formula & theory & result \\
\hline
Σ19 (532)[-111] symmetric tilt grain boundary in diamond-cubic Si & DFT-r2SCAN & nearest-neighbor Si-Si distance 2.28 Å \\
(1 0 11)/[010] STGB in C11b WSi₂ & DFT-r2SCAN & nearest-neighbor Si-Si distance (shortest) 2.36 Å; smallest distance between an silicon atom and any tungsten atom 2.36 Å; nearest-neighbor W-W distance (shortest) 3.07 Å \\